Simulation summary

Li2RbBrCl2 in Immm, under uniaxial strain of +0.8% in the [010] direction by HSE06 → longest distance from Rb to its first shell of neighbours 3.471 Å
RbTe in Pbam, under uniaxial strain of +1.6% in the [100] direction by PBEsol → longest distance from Rb to its first shell of neighbours 3.937 Å, mean transverse strain -0.319 %
CdRb2CsF5 in Immm by HSE06 → longest distance from Rb to its first shell of neighbours 2.948 Å
RbUO3Cl in P21/m, +2% uniaxial strain along [100] by r²SCAN → longest distance from Rb to its first shell of neighbours 3.686 Å, mean transverse strain -0.496 %
Bi4Sn4RbCs3 in Cm, under uniaxial strain of -4.5% in the [001] direction by r²SCAN → longest distance from Rb to its first shell of neighbours 3.855 Å, mean transverse strain 1.403 %
Cs3RbOI2 in Immm by HSE06 → longest distance from Rb to its first shell of neighbours 2.867 Å